According to rev-vdW-DF2, Al substituting for one Si atom at a depth of 4.6 Å in Si/Ti-terminated C54-TiSi₂(131) (axes a < b < c) has a height of Al above the clean surface's top atoms of -4.59 Å, a displacement of Al from the lattice site of 0.01 Å, a distance from Al to the nearest Si of 2.56 Å, a distance from Al to the nearest Ti of 2.60 Å, a Bader charge of Al of 0.82 e and a largest displacement of a host atom of 0.08 Å.
At the rev-vdW-DF2 level, Al substituting for one Si atom at a depth of 0.3 Å in Ni/Si-terminated NiSi(111) (axes b < a < c) shows a height of Al above the clean surface's top atoms of -0.21 Å, a displacement of Al from the lattice site of 0.17 Å, a distance from Al to the nearest Ni of 2.39 Å, a distance from Al to the nearest Si of 2.63 Å, a Bader charge of Al of 1.38 e and a largest displacement of a host atom of 0.14 Å.